Calculated properties

We ran DFT-HSE06 on monoclinic LiYW2O8 (#15) and found that its formation energy is -2.51 eV/atom.
When orthorhombic EuPdSn2 (#63) is calculated with DFT-r2SCAN, the formation energy is -0.73 eV/atom.
We ran r²SCAN+rVV10 on rocksalt HgTe (#225) and found that its formation energy is -0.07 eV/atom. In the lab, HgTe (F-43m) shows a formation enthalpy of -7.6 kcal/mol (298 K).
We ran r²SCAN+rVV10 on rhombohedral InF3 (#167) and found that its formation energy is -2.83 eV/atom. In experiments on it, the formation enthalpy is -1189 kJ/mol.